## intermetallic Eu3MgPt4 in P4/mmm
HSE06 results
E_f: -0.79 eV atom⁻¹

## intermetallic ScPd2Ga4 in R-3m, +2% uniaxial strain along [11-20]
HSE06 results
computed E_gap: 0.00 eV

## La4As2SbBi in P2/m, -2.4% uniaxial strain along [100]
r2SCAN results
computed E_gap: 0.00 eV

## Au8Zn2Al in C2/m
optB86b-vdW results
DOS within ~0.4 eV of E_F: 0.273 states/eV per atom

## AgNCO in R3m, on the lattice of NaNCO
GW (G0W0 from r²SCAN) results
computed E_g (direct): 3.893 eV

## GeH3Cl (chlorogermane) in Cmc21
rVV10 results
remark: doubtful
directional harmonic mean hole mass ⟨1/m_h*⟩⁻¹: 1.322 m0

## intermetallic Sr12Ag2AlIn in Cmmm
r2SCAN results
calculated density: 3.383 g/cm3
mean nearest-neighbour distance: 3.578 angstrom
unit-cell edge length a: 8.091 angstrom
b: 21.12 angstrom
unit-cell parameter c: 8.094 angstrom
⟨d_NN⟩ (Al site, 8-fold coordination): 3.416 angstrom

## Bi4Te4SeS in P2/m, -2.25% uniaxial strain along [010]
HSE06+D3 results
computed E_g (direct): 0.787 eV
energy difference ΔE with respect to the unstrained lattice: 3.354 meV per atom
uniaxial stress (+ tensile, − compressive): -1.483 GPa

## chromium rhodium selenide CrRh2Se4 in C2/m, spins 120° spiral
LDA results
max. atomic spin moment m_s: 2.333 Bohr magnetons

## Ga6AlPSb6 in Imm2, -3% biaxial strain in the (001) plane
r2SCAN results
atomic volume: 26.5 A^3/atom

## tantalum cobalt boride TaCo3B2 in P6/mmm
RPA@PBEsol results
remark: doubtful: it includes the strain energy of another functional's geometry
E_f: -0.32 eV atom⁻¹

## Al7N2P5 in I-4m2
HSE06 results
computed E_g (direct): 1.774 eV
optical transition energy (median): 6.080 eV

## thallium zinc iodide TlZnI3 in C2/m
vdW-DF results
directional harmonic mean hole mass ⟨1/m_h*⟩⁻¹: 0.984 m0

## Ta2Mo9 in C2/m, +2.25% shear strain between [001] and [010]
LDA results
DOS within ~0.4 eV of E_F: 0.536 states/eV per atom

## Hf6TlGaN in F-43m
PET-OMat-S (machine-learned potential) results
polycrystalline longitudinal sound velocity: 3.668 km/s
polycrystalline shear wave velocity: 1.663 km/s
Debye temperature Θ_D from the average sound velocity: 208.7 K

## C9H8BrNS in P-1
rVV10 results
lowest optical phonon frequency at Γ (imaginary shown as negative): 26.11 cm⁻¹